r2SCAN+rVV10 run on Mg2SiSe4 (I-4) finished: formation energy = -1.01 eV/atom
HSE06+D3 run on Se2O5 (P21/c) finished: formation energy = -0.49 eV/atom; vs experiment: formation enthalpy -97.6 kcal/mol (298 K)
rev-vdW-DF2 run on NaCa2Bi3 (P-62m) finished: formation energy = -0.57 eV/atom
DFT-PBEsol run on Ir2SiY4Zr (No. 140) finished: formation energy = -0.68 eV/atom
r2SCAN+rVV10 run on GeSiTe3 (No. 162) finished: formation energy = -0.07 eV/atom
DFT-r2SCAN run on B3NTi3 (No. 63) finished: formation energy = -1.29 eV/atom
DFT-r2SCAN run on B2Ba2HgO6 (No. 15) finished: formation energy = -2.47 eV/atom
DFT-r2SCAN run on DyCu2Si2 (I4/mmm) finished: formation energy = -0.64 eV/atom
DFT-r2SCAN run on As2Sn2Sr (No. 166) finished: formation energy = -0.64 eV/atom
DFT-r2SCAN run on Cd3As2 (P-4m2), no spin finished: formation energy = -0.12 eV/atom; vs experiment: Cd3As2 (I41/acd): formation enthalpy -38.1 kJ/mol, or -0.079 eV/atom
DFT-r2SCAN run on LaO3Sr2 (No. 139) finished: formation energy = -2.95 eV/atom
DFT-r2SCAN run on H4La3Mg (No. 123) finished: formation energy = -0.56 eV/atom